Ca₃Zn₉Al₂ in Immm | r2SCAN | optical absorption per unit volume of a small spherical particle in water between 400 and 700 nm 14 μm²/μm³ | optical absorption per unit volume of a small spherical particle in water between 700 and 1350 nm 3.7 μm²/μm³
Y5CuPb3 in P63/mcm | r2SCAN | optical absorption per unit volume of a small spherical particle in water between 400 and 700 nm 16 μm²/μm³ | optical absorption per unit volume of a small spherical particle in water between 700 and 1350 nm 5.4 μm²/μm³
CaPdGa₂Ge in Imm2 | r2SCAN | optical absorption per unit volume of a small spherical particle in water between 400 and 700 nm 13 μm²/μm³ | optical absorption per unit volume of a small spherical particle in water between 700 and 1350 nm 7.2 μm²/μm³
PtZn4 in Im-3m | r2SCAN | optical absorption per unit volume of a small spherical particle in water between 400 and 700 nm 12 μm²/μm³ | optical absorption per unit volume of a small spherical particle in water between 700 and 1350 nm 0.89 μm²/μm³
LuAlB₄ in Cmmm | r2SCAN | optical absorption per unit volume of a small spherical particle in water between 400 and 700 nm 17 μm²/μm³ | optical absorption per unit volume of a small spherical particle in water between 700 and 1350 nm 5.7 μm²/μm³
Ti₉GaAl₂ in P4/mmm | r2SCAN | optical absorption per unit volume of a small spherical particle in water between 400 and 700 nm 14 μm²/μm³ | optical absorption per unit volume of a small spherical particle in water between 700 and 1350 nm 4.9 μm²/μm³
Ti₂Mn₂Fe₂GeSi in P-4m2 | r2SCAN | optical absorption per unit volume of a small spherical particle in water between 400 and 700 nm 12 μm²/μm³ | optical absorption per unit volume of a small spherical particle in water between 700 and 1350 nm 4.4 μm²/μm³
Cs₂AgI in Cmcm | r2SCAN+rVV10 | optical absorption per unit volume of a small spherical particle in water between 400 and 700 nm 19 μm²/μm³ | optical absorption per unit volume of a small spherical particle in water between 700 and 1350 nm 6.6 μm²/μm³
MnB₂ in Pmmn | r2SCAN | optical absorption per unit volume of a small spherical particle in water between 400 and 700 nm 8.9 μm²/μm³ | optical absorption per unit volume of a small spherical particle in water between 700 and 1350 nm 4.6 μm²/μm³
HfGa₂ in I4₁/amd | r2SCAN | optical absorption per unit volume of a small spherical particle in water between 400 and 700 nm 10 μm²/μm³ | optical absorption per unit volume of a small spherical particle in water between 700 and 1350 nm 4.9 μm²/μm³
Y₂Ni₃ZnSn₄ in P-4m2 | r2SCAN | optical absorption per unit volume of a small spherical particle in water between 400 and 700 nm 15 μm²/μm³ | optical absorption per unit volume of a small spherical particle in water between 700 and 1350 nm 8.1 μm²/μm³
AgGa₃Al₁₂ in P4/mmm | r2SCAN | optical absorption per unit volume of a small spherical particle in water between 400 and 700 nm 2.2 μm²/μm³ | optical absorption per unit volume of a small spherical particle in water between 700 and 1350 nm 0.51 μm²/μm³
La₈RhAg₂ in C2/m | r2SCAN | optical absorption per unit volume of a small spherical particle in water between 400 and 700 nm 18 μm²/μm³ | optical absorption per unit volume of a small spherical particle in water between 700 and 1350 nm 3.8 μm²/μm³
Sc₂TaRh₃ in Cmmm | r2SCAN | optical absorption per unit volume of a small spherical particle in water between 400 and 700 nm 17 μm²/μm³ | optical absorption per unit volume of a small spherical particle in water between 700 and 1350 nm 6.6 μm²/μm³
IrGaB in Cmcm | r2SCAN | optical absorption per unit volume of a small spherical particle in water between 400 and 700 nm 10 μm²/μm³ | optical absorption per unit volume of a small spherical particle in water between 700 and 1350 nm 6.0 μm²/μm³
ScPd₂ZnAl₂ in P-3m1 | r2SCAN | optical absorption per unit volume of a small spherical particle in water between 400 and 700 nm 22 μm²/μm³ | optical absorption per unit volume of a small spherical particle in water between 700 and 1350 nm 4.9 μm²/μm³